Task: estimate the GFN1-xTB (tight binding) result for Bi3InSe3Te3 (space group R3m).
Answer: volume 27.8 Å3/atom

Q: What does PET-OMAD-S (machine-learned potential) give for Hg8SSe7 (space group P3m1)?
A: The Voigt–Reuss–Hill shear modulus is 12.94 GPa, the modulus of elasticity (Hill average) is 35.75 GPa, the elastic constant C11 is 67.83 GPa, the elastic constant C12 is 44.94 GPa, the elastic constant C13 is 36.74 GPa and the elastic constant C33 is 80.61 GPa.

Task: estimate the r²SCAN result for In2SbPS6 (space group Pmn21).
Answer: theoretical bandgap energy 1.02 eV

Q: What does GGA-PBEsol give for Y2SiGe3 (space group C2221)?
A: The volume is 20.5 Å3/atom.